r2SCAN gives TiMn2Pt (space group F-43m) a net magnetization of 0.0 Bohr magnetons per atom.

r2SCAN+D4 predicts that P4O3S6 (space group P21/m) has a net magnetization of 0.0 Bohr magnetons per atom.

r2SCAN+rVV10 gives Cs2HgTe4 (space group I-42d) a net magnetization of 0.0 Bohr magnetons per atom.

PBE predicts that TiCrAl (space group Imma) has a net magnetization of 0.0 Bohr magnetons per atom.

r2SCAN gives SrPbFe2O5 (space group P4/mmm) a net magnetization of 0.0 Bohr magnetons per atom.

vdW-DF-cx gives Tl2PbSb2O5 (space group Imm2) a net magnetization of 0.0 Bohr magnetons per atom.

r2SCAN predicts that K2As3 (space group Fmmm) has a net magnetization of 0.0 Bohr magnetons per atom.

r2SCAN+D4 gives Bi2TeS2 (space group C2/m) a net magnetization of 0.0 Bohr magnetons per atom.

r2SCAN gives LaMg4Cu (space group P-62m) a net magnetization of 0.0 Bohr magnetons per atom.

PBE gives Ba3(BO3)As (space group P6_3/mmc) a net magnetization of 0.0 Bohr magnetons per atom.

r2SCAN predicts that Ni3PbGeS2 (space group R-3m) has a net magnetization of 0.0 Bohr magnetons per atom.

r2SCAN predicts that Eu2ZrNb2O10 (space group C2/c) (remark: the magnetic order is undecided) has a net magnetization of 0.8 Bohr magnetons per atom.

r2SCAN predicts that Ti2AuH2 (space group I4/mmm) has a net magnetization of 0.3 Bohr magnetons per atom.

PBE predicts that KNi2Se3 (space group R-3m) has a net magnetization of 0.0 Bohr magnetons per atom.

PBE gives Pu4Ru3Hg2 (space group P-3m1) a net magnetization of 2.1 Bohr magnetons per atom.

r2SCAN predicts that MgIrGa (space group Pnma) has a net magnetization of 0.0 Bohr magnetons per atom.